{"formula": "one Br atom on free-standing monolayer h-BN with a vacancy cluster of one N and its three nearest neighbours", "xc": "HSE06-D3(BJ) on r2SCAN+rVV10 geometries", "remark": "barely checked against measurements", "atomic binding energy at the strongest binding site (free-atom reference, exothermic positive) [eV]": 3.26}
{"formula": "MoSi₂", "case": "[1-10] step on the (110) surface, C11b structure, unreconstructed, one layer high, from the vicinal (3 3 -2) surface with terraces 11.7 Å wide, lowest-energy edge termination in PBEsol at midway chemical potentials, whose least coordinated atom is Si with 5 neighbours, with 1 more Si atom per period than the crystal and its terraces would have, mean over the Mo atoms with 8 neighbours within 3.13 Å", "xc": "DFT-PBEsol", "outward displacement from the bulk position normal to the vicinal surface [Å]": -0.11, "average bond length change relative to bulk [%]": -1.2, "centre of the occupied d band (εd − EF) [eV]": -2.42}
{"formula": "luzonite Ga₀.₇₅Al₀.₂₅As", "case": "Si at an interstitial site (Siᵢ), ordered phase of the alloy", "xc": "r2SCAN with HSE06 band edges", "remark": "a charge may not be stable; a lower state may be missing; a further charge may be stable", "lowest charge state that is stable [e]": -2}
{"formula": "gas-phase protolysis of the titanium complex Ti(N(CH₃)₂)4 by HI to give Ti(N(CH₃)₂)3I + HN(CH₃)₂", "xc": "PW6B95-D3(BJ)//ωB97X-D3(BJ)", "remark": "the same calculation in ωB97M-V missed its lab check on transition metals' reaction enthalpies", "ΔrH(298 K) [kJ/mol]": -110.0}
{"formula": "orthorhombic NiSi", "sg": "Pnma", "case": "fluorine atoms randomly occupying silicon lattice sites, concentration 12% on the silicon sublattice, 6.2 per 100 sites overall", "xc": "DFT-PBEsol", "remark": "many defects may have changed form on relaxing; a cell changed shape, which a film might not allow", "density [g cm⁻³]": 6.02, "(V − V_perfect)/V_perfect at equal number of lattice sites (uncertainty ≥ 0.5 pp) [%]": -0.2}
{"formula": "4H-SiC", "case": "As replacing Si adjacent to B replacing C (As_Si–B_C), 4H polytype, charge +1, spin 1/2, on the quasi-cubic site of C and the quasi-cubic site of Si, about C1 symmetry, nucleus: Si with 3 C at 1.87 to 1.90 Å and 1 B at 2.00 Å, 2.0 Å from the atom with the most spin", "xc": "DFT-HSE06", "remark": "probably depends on the cell's size; the isotropic part lacks core polarization", "A_iso(²⁹Si) [MHz]": -0.99, "²⁹Si anisotropic hyperfine parameter b (with A∥ = a + 2b) [MHz]": -16.0}
{"formula": "carbon substituting for oxygen together with added hydrogen near the amorphous SiO₂/amorphous InGaZnO₄ interface", "case": "2.5 Å deep in a-InGaZnO₄, measured from interface 2", "xc": "DFT-HSE06", "remark": "one site in one model; shallow levels aren't counted; the passivant doesn't stay bonded at the defect; includes a wider rearrangement of the stack; its depth differs with its charge", "stable charge state at the a-InGaZnO₄ VBM [e]": 7, "stable defect charge for the Fermi level at the bottom of the conduction band of amorphous InGaZnO₄ [e]": -1}
{"formula": "amorphous gallium-zinc oxide (2:1 Ga:Zn)", "case": "O atom (bonded to 3 Ga; 3.39 Å from the defect) at interstitial H (charge -1; as H on metal; nearest metals Ga at 1.5 Å, Ga at 2.6 Å, Ga at 2.8 Å, Ga at 3.1 Å and Zn at 3.1 Å)", "xc": "LAK on r2SCAN geometries", "remark": "such values missed their lab check; a learned potential made the glass; usually not the lowest form at this charge; includes a lasting rearrangement of the glass", "¹⁷O quadrupolar coupling constant C_Q [MHz]": 4.69}
{"formula": "a-Si₂N₂O", "case": "reaction Si-N + HCl → Si-Cl + H-N of one molecule with one Si-N bond, for a single 1.72 Å bond selected for its low transition-state energy, attacked Si coordinated by 1 O and 3 N, leaving N by 3 Si at 87° and 122° to that bond", "xc": "PBE0-D3(BJ) on r2SCAN+rVV10 geometries", "remark": "the same calculation in r2SCAN+rVV10 missed its lab check on reaction energies; a learned potential made the glass; the attacked bond doesn't fully break", "ΔEr with respect to the isolated gas molecule and the empty glass host (exothermic if < 0) [eV]": 0.03}
{"formula": "a Ga dangling bond (backed by three N) with added SH near the interface of Si3N4 on the polar faces of GaN", "case": "0.6 Å into the GaN from interface 1, the Ga face, (0001), of GaN against Si3N4", "xc": "DFT-r2SCAN", "remark": "one site in one model; the defect moves or rebonds away from this site; the site was built around H, so may be tight; a lower structure may be missing; the passivant also bonds to other atoms; a nearby site is lower; a lower state of another sort isn't counted; its depth differs with its charge; not checked against measurements", "energy released on binding a free SH radical, EF at the CBM of GaN [eV]": 1.80}
{"formula": "alpha-quartz GeO2", "sg": "P3121", "case": "N on O's site next to Y on Ge's site, charge +1, spin 1/2, about C1 symmetry, nucleus: O with 2 Ge at 1.79 to 1.81 Å and 1 Y at 2.81 Å, 2.85 Å from the atom with the most spin", "xc": "r2SCAN on HSE06 geometries", "remark": "a lower, rearranged state exists", "¹⁷O nuclear quadrupole coupling e²Qq/h [MHz]": -9.01, "site spin magnetisation (Voronoi-cell integration) [electrons]": 0.002}
{"formula": "alpha-quartz SiO₂", "case": "C replacing O adjacent to Na at an interstitial site (C_O–Naᵢ), charge 0, spin 1/2, about C1 symmetry, nucleus: Si with 3 O at 1.61 to 1.64 Å and 1 C at 1.82 Å, 1.82 Å from the atom with the most spin", "xc": "DFT-HSE06", "remark": "the isotropic part lacks core polarization", "A_iso(²⁹Si) [MHz]": 43.4, "²⁹Si anisotropic hyperfine parameter b (with A∥ = a + 2b) [MHz]": -1.53}
{"formula": "amorphous indium-zinc oxide (2:1 In:Zn)", "case": "Zn atom (bonded to 4 O; 3.74 Å from the defect) at an O vacancy holding two H (charge 0; as two H on metals; the missing O was bonded to 1 In and 2 Zn; nearest metals Zn at 2.0 Å, In at 2.1 Å, Zn at 2.3 Å, In at 3.4 Å and In at 3.4 Å)", "xc": "DFT-r2SCAN", "remark": "such values missed their lab check; a learned potential made the glass", "⁶⁷Zn NMR quadrupolar coupling parameter C_Q [MHz]": 13.8, "ηQ": 0.89}
{"formula": "rhombohedral LaAlO3", "sg": "R-3c", "case": "vanadium (V, which isn't a vacancy) on Al's site, net spin 1 μB at charge +1 and 2 μB at charge 0", "xc": "HISS", "remark": "such values missed their lab check", "Eem for electron capture at q = +1 (vertical, if radiative) [eV]": 2.12, "vertical photoionisation energy for electron release from charge state 0 [eV]": 4.38, "vertical emission energy for radiative hole capture at charge state 0 [eV]": 1.78, "E_abs for hole photoemission to the valence band from q = +1 (vertical) [eV]": 4.04}
{"formula": "bare cubic TaN(100)", "case": "recoil ejection of N from the surface, recoil of the topmost N atom (5 N-Ta bonds to the surface) at 50° to the outward normal, random open azimuth, 0.77 nm² supercell at 0 K", "xc": "DFT-r2SCAN", "remark": "not checked against measurements; r2SCAN probably overstates the slab's magnetism", "ΔE for removal of neutral N to infinity (all atoms frozen) [eV]": 7.42}
{"formula": "antiparallel (AP) GaSe-type GaTe bilayer, stacked AbbA CbbC from bottom to top", "case": "stacking listed bottom to top, anions in uppercase", "xc": "DFT (LDA)", "remark": "not checked against measurements", "relative stacking energy (reference: AbbA BaaB) [meV per unit cell]": -3.25, "distance from the top atomic plane of the lower layer to the bottom atomic plane of the upper layer [Å]": 3.226, "frequency of the shearing vibration between rigid layers [cm^-1]": 15.2, "layer-breathing mode (LBM) frequency for rigid layers [cm^-1]": 20.9}